| compound | space group | theory | result |
|---|---|---|---|
| Cu5AgAu2 | Pbam, #55 | r2SCAN | Drude plasma frequency 7.35 eV; root-mean-square Fermi velocity 10.3 ×10⁵ m/s; ρ·λ 9.86 ×10⁻¹⁶ Ω m²; min. plasma freq. 7.14 eV; max. plasma freq. 7.52 eV; resistivity scaling figure of merit ρλ for the best axis 9.55 ×10⁻¹⁶ Ω m² |
| Y2MgAu | P4/mmm, #123 | r2SCAN | N(EF) with SOC 0.78 per eV per atom |